Calculated properties

* P at the Σ11 (332)[1-10] symmetric tilt grain boundary in bcc Mo, 1.07 solute atoms per nm²: PBEsol (remark: the same calculation in r2SCAN missed its lab check) energy change on moving the solute from its most stable bulk Mo site to the most stable segregation site (negative if bound) -1.20 eV